DFT results

According to r²SCAN+rVV10, the reaction B-N + HCl → B-Cl + H-N of one molecule with one B-N bond in amorphous sp²-bonded BN (at one 1.44 Å bond picked for a low transition state, with the attacked B bonded to 3 N, and the leaving N to 3 B at angles of 106° and 112° to the bond, with the molecule beside it, before it reacts) (remark: the glass is a bond-switching model) has a Bader charge on B at the site of attack of 2.26 e, a QTAIM charge of the leaving N atom of -2.22 e, an atoms-in-molecules (AIM) net charge of the molecule's chlorine of -0.45 e and a net atomic charge of the transferred H from Bader analysis of 0.38 e. At the r²SCAN+rVV10 level, the reaction B-C + HBr → B-Br + H-C of one molecule with one B-C bond in a-SiBCN containing 8 at.% H (Si28B24N54C8H10 cell) (at one 1.61 Å bond picked for a low transition state and for a low product, with the attacked B bonded to 2 N and 1 C, and the leaving C to 4 B at angles of 109°, 111° and 118° to the bond, before the molecule comes) (remark: the glass is a bond-switching model) shows a Bader charge on B at the site of attack of 2.16 e and a QTAIM charge of the leaving C atom of -2.48 e.